DFT results

crystal  case  functional  remark  Hf 4f7/2 BE (vs. E_vac of the adsorbate-free surface, one-point calibration to experiment) [eV]
F-terminated amorphous HfO2 (6.7 F nm⁻²)  surface Hf atom (bonded to 5 O and F, and to F of the adsorbate; 3.2 Å below the adsorbate-free surface's top heavy atom) beside reacted F2 (split into 2 × F (on Hf)), coverage 0.84 per nm²  HSE06 ΔSCF on r2SCAN+rVV10 geometries  its lab check passed, but had no case like this; one small patch, and a learned potential made the glass; the surface is metastable, as it has a lower form; its calibration, in a metal, may not carry over; other products may be lower; less sure for a transition metal in a compound  22.23